First-principles data

Within transition-state theory on r²SCAN+rVV10 with rev-vdW-DF2's prefactor, a single N adatom on bare β-Mo2N(001) (remark: this method missed its lab check on barriers; the slab's magnetism may be an artefact) is found to have a site-to-site jump frequency per path along the second-easiest direction at 25 °C of 1.8e-27 s⁻¹, a site-to-site jump frequency per path along the second-easiest direction at 100 °C of 1.5e-19 s⁻¹, a site-to-site jump frequency per path along the second-easiest direction at 250 °C of 1.5e-10 s⁻¹ and a site-to-site jump frequency per path along the second-easiest direction at 400 °C of 1.5e-05 s⁻¹.